DFT results

* clean (110) surface of tungsten, reaction [C5H14NSi]* + Ru(EtCp)2 → EtCp* + [C5H14NSi]Ru(EtCp)* (Ru(EtCp)2 = bis(ethylcyclopentadienyl)ruthenium) at a full inhibitor layer of (dimethylamino)trimethylsilane (bound by SiMe3(NMe2) → SiC5H14N* + ½ H2; 2.0 per nm²), 1.48 nm² supercell: optB88-vdW//r2SCAN+rVV10 (remark: not checked against measurements; from a constrained structure, not a true saddle) ΔE‡ relative to the separated reactants 4.40 eV, energy barrier with respect to the adsorbed state 5.27 eV
* a-Ta2O5 (4.7 OH/nm²), reaction [C2H3O2]* + Ru(tmm)(CO)3 → [C2H3O2]Ru(tmm)(CO)2* + CO (Ru(tmm)(CO)3 = tricarbonyl(trimethylenemethane)ruthenium) at a full inhibitor layer of acetic acid (bound by AcOH + OH* → C2H3O2* + H2O; 3.9 per nm²), 1.27 nm² supercell: rev-vdW-DF2//r2SCAN+rVV10 (remark: not checked against measurements; from a constrained structure, not a true saddle; one patch of a glass that a learned potential made; the slab has a lower form) ΔE‡ relative to the separated reactants 1.20 eV, energy barrier with respect to the adsorbed state 1.85 eV